Calculated properties

At the TASK level, Ca₂MoN₄Sr (Pmn2₁, no. 31) shows an electron effective mass of 1.49 m₀.

According to HSE06+D3, C18H8O4 (P21/c) has a volume of 10 Å³/atom.

At the PBEsol level, Hf3ZrO8 (R-3m) (at 5 GPa) shows a hole effective mass (harmonic mean over directions) of 0.705 m₀.

According to SevenNet-l3i5 (machine-learned potential), Ag₁₂AuIn₃ (P4/mmm, no. 123) has a lowest zone-centre optic mode frequency (negative when imaginary) of 21.51 cm-1.

At the PBEsol+D3 level, C₃H₂₀N₄O₁₀ (Fmm2, no. 42) (under an applied pressure of 4 GPa) (remark: doubtful) shows a hole effective mass (harmonic mean over directions) of 5.091 m₀.

According to OFR2, Ag2CaGe (Fm-3m) has a D(E) averaged from about 0.2 eV below to about 0.2 eV above EF of 0.210 states/eV per atom and an average electron speed at the Fermi level of 8.553 10⁵ m/s.

At the r²SCAN level, AlLa₂MnO₆ (R-3, no. 148) shows a D(E) averaged from about 0.2 eV below to about 0.2 eV above EF of 0.304 states/eV per atom, a spin polarization near the Fermi level of 100 % and a maximum local spin moment of 3.511 Bohr magnetons.

At the LDA level, Ga2SeS (P21/m) shows a formation energy per atom of -0.6 eV/atom.

At the HSE06 level, NiPdZr₂ (Pmc2₁, no. 26) shows a formation energy per atom of -0.6 eV/atom.

According to GLLB-SC, ordered RhSbSe₀.₂₅S₀.₇₅ (R3, no. 146) ((0001) in-plane biaxial strain of +1.5%) has a calculated minimum direct energy gap of 1.483 eV.

According to r²SCAN, ordered In₀.₆₂₅Ga₀.₃₇₅As₀.₆₂₅Sb₀.₃₇₅ (R3m, no. 160) ((0001) in-plane biaxial strain of -2.4%) has a lattice parameter a of 4.226 angstrom, a cell parameter along the c axis of 86.42 angstrom, a ρ_calc of 5.676 g/cm^3, a mean NN distance of 2.587 angstrom, a distance from arsenic to the closest atom in its first coordination shell of 2.458 angstrom and a maximum distance from As to its first-shell neighbors of 2.655 angstrom.

According to PBEsol, Fe₃GaPt₄ (Pmmm, no. 47) (remark: without LO-TO splitting) has a highest Γ-point phonon frequency of 244 cm-1.

According to PBEsol, As₄Ca₃P₂Sr₃ (P-62m, no. 189) (remark: doubtful: the gap is so narrow that the bands may be crossed or inverted) has a calculated E_gap of 0.0 eV.

At the r²SCAN level, ScCoTiSi2 (C2/m) (+3% biaxial strain in the (100) plane) shows a D(E) averaged from about 0.2 eV below to about 0.2 eV above EF of 0.613 states/eV per atom, an elastic strain energy of 22.55 meV atom⁻¹ and an avg. in-plane stress (+ = tension) of 7.955 GPa.

At the rev-vdW-DF2 level, ZrTe₂ (zirconium ditelluride) (R-3m, no. 166) shows a volume of 31 Å³/atom.

At the PET-OMAD-S (machine-learned potential) level, InGa4P2N2Sb (Cm) (at 7.5 GPa) shows a volume of 17 Å³/atom.